Q: What does RPBE//r²SCAN+rVV10 give for the etch step (*CH2)(*O)2SiF + HF(g) + NH3(g) → (*CH2)(*O)SiF2 + *OH + NH3(g) (HF breaking the Si-O back bond, with NH3 as the proton's relay; CH2 in place of one of the site's O neighbours) on (101) surface of α-cristobalite SiO₂ with a single-silanol density of 4.9 nm⁻² (1.63 nm² cell) (remark: not checked against measurements; a better way to the gas may need less)?
A: The desorption energy of the gaseous product is 0.16 eV.